r2SCAN+rVV10 predicts that Ga2SbP (I-42d) has a lattice thermal conductivity along a at 300 K by the Boltzmann equation in r2SCAN of 28.33 W/(m K), a lattice thermal conductivity along b at 300 K by the Boltzmann equation in r2SCAN of 28.33 W/(m K), a lattice thermal conductivity along c at 300 K by the Boltzmann equation in r2SCAN of 25.09 W/(m K), a free path beyond which half of the heat is carried at 300 K by the Boltzmann equation in r2SCAN of 286.1 nm, a mean lattice thermal conductivity with one isotope of each element at 300 K by the Boltzmann equation in r2SCAN of 28.34 W/(m K) and a share of the heat-carrying phonons' scattering that is by four-phonon collisions at 300 K by the Boltzmann equation in r2SCAN of 14.0 %.